Calculated properties

| compound | system | functional | remark | overall barrier (largest rise from any state to a later one, desorption included) [eV] |
|---|---|---|---|---|
| chlorinated m-HfO₂(-111) with 9.2 Cl/nm² | ligand transfer Cl* + Zn(C2H5)2 → C2H5* + ZnCl(C2H5), which hands C2H5 to a top Hf atom (originally bonded to 4 O and 3 Cl), 1.31 nm² surface cell | r2SCAN+rVV10 | this method missed its lab check on barriers; a lower path may exist; includes the strain of a crowded layer; the product has a lower form; the products lie above the transition state; the saddle covers only part of the step | 1.42 |